DFT results

trigonal In2Al2PBi3 in P3m1 | DFT-PBEsol | bulk elastic modulus: 44 GPa
tetragonal BaBe2PAs in I4mm | DFT-PBEsol | ΔEf: -0.70 eV/atom